First-principles data

AM05 predicts that Ag2Ge2Sr (space group No. 139) has a DOS within ~0.2 eV of EF of 0.302 states/eV per atom.
HSE06 gives Hf3Si2 (space group P4/mbm) (-3% biaxial strain in the (110) plane) a DOS within ~0.2 eV of EF of 0.513 states/eV per atom, a strain energy of 31.48 meV per atom and an average in-plane stress (tensile positive) of -9.474 GPa.
HSE06 predicts that AlMoNiTi (space group No. 216) has a DOS within ~0.2 eV of EF of 1.073 states/eV per atom, an avg. Fermi velocity vF of 2.715 10⁵ m/s, a Voigt–Reuss–Hill shear modulus of 58.72 GPa, a Young's modulus (Voigt–Reuss–Hill average) of 158.2 GPa, an elastic tensor component C11 of 259.7 GPa and an elastic tensor component C12 of 128.7 GPa.
LDA predicts that In2RhY (space group No. 63) has a DOS within ~0.2 eV of EF of 0.530 states/eV per atom.
LDA predicts that Sc3NiCu2 (space group Cmmm) (at 4 GPa) has a DOS within ~0.2 eV of EF of 0.699 states/eV per atom.
PBEsol gives HfMoP (space group No. 189) a DOS within ~0.2 eV of EF of 0.391 states/eV per atom.
r²SCAN+rVV10 gives D022 ZrAl3 (space group I4/mmm) a DOS within ~0.2 eV of EF of 0.319 states/eV per atom and an avg. Fermi velocity vF of 6.408 10⁵ m/s.
rev-vdW-DF2 predicts that BaSbSi (space group P-6m2) (on the lattice of BaGeSi) has a DOS within ~0.2 eV of EF of 0.528 states/eV per atom.
PBEsol predicts that Co5MoTi4 (space group No. 123) has a DOS within ~0.2 eV of EF of 1.069 states/eV per atom, a spin polarization near the Fermi level of 7.45 % and a maximum local spin moment of 0.403 μB.
r²SCAN+rVV10 predicts that B19 IrW has a DOS within ~0.2 eV of EF of 0.588 states/eV per atom and an avg. Fermi velocity vF of 6.029 10⁵ m/s.
LDA (VWN) predicts that AuSn (space group No. 221) has a DOS within ~0.2 eV of EF of 0.430 states/eV per atom and an avg. Fermi velocity vF of 12.13 10⁵ m/s.
PBEsol gives Sc2Ni2Ge (space group Immm) (+3% biaxial strain in the (010) plane) a DOS within ~0.2 eV of EF of 0.745 states/eV per atom, a strain energy of 18.50 meV per atom and an average in-plane stress (tensile positive) of 6.227 GPa.
vdW-DF3-opt2 predicts that Ti3N (space group R-3c) has a DOS within ~0.2 eV of EF of 0.813 states/eV per atom.
r2SCAN predicts that CrB-type VB (space group Cmcm) (-1.6% uniaxial strain along [010]) has a DOS within ~0.2 eV of EF of 0.281 states/eV per atom, an avg. Fermi velocity vF of 4.090 10⁵ m/s, a strain energy of 4.832 meV per atom and a σ (uniaxial, tension positive) of -10.93 GPa.
r²SCAN+D3(BJ) gives titanium(IV) selenide (space group No. 186) (+1.6% biaxial strain in the (0001) plane) a DOS within ~0.2 eV of EF of 0.251 states/eV per atom, a strain energy of 5.008 meV per atom and an average in-plane stress (tensile positive) of 2.122 GPa.
MS-B86bl predicts that Au6CdPd (space group No. 139) (at 4 GPa) (remark: doubtful) has a DOS within ~0.2 eV of EF of 0.303 states/eV per atom.
LDA predicts that TiRh2Al (space group Fm-3m) has a DOS within ~0.2 eV of EF of 0.825 states/eV per atom and an avg. Fermi velocity vF of 2.624 10⁵ m/s.
optPBE-vdW gives Al5Cu (space group No. 47) (on the lattice of AgAl5) a DOS within ~0.2 eV of EF of 0.384 states/eV per atom.
MS1 predicts that CrZr7 (space group No. 65) (on the lattice of Ta7Cr) has a DOS within ~0.2 eV of EF of 1.156 states/eV per atom.
MS-B86bl gives Ti3MoSi2 (space group Fmm2) (+1% uniaxial strain along [010]) a DOS within ~0.2 eV of EF of 0.766 states/eV per atom, a strain energy of 1.318 meV per atom and a σ (uniaxial, tension positive) of 2.859 GPa.
r2SCAN gives tungsten diarsenide (space group No. 12) (-0.5% biaxial strain in the (001) plane) a DOS within ~0.2 eV of EF of 0.341 states/eV per atom, a strain energy of 0.740 meV per atom and an average in-plane stress (tensile positive) of -1.536 GPa.
SCAN predicts that CaPt4Ag (space group F-43m) has a DOS within ~0.2 eV of EF of 0.558 states/eV per atom.
BEEF-vdW gives Ag2Ca (space group No. 74) a DOS within ~0.2 eV of EF of 0.387 states/eV per atom.
PBEsol predicts that AgGa3Sc2 (space group No. 156) has a DOS within ~0.2 eV of EF of 0.317 states/eV per atom, a Voigt–Reuss–Hill shear modulus of 55.45 GPa, a Young's modulus (Voigt–Reuss–Hill average) of 138.2 GPa, an elastic tensor component C11 of 174.8 GPa, an elastic tensor component C12 of 80.48 GPa and an elastic tensor component C13 of 47.75 GPa.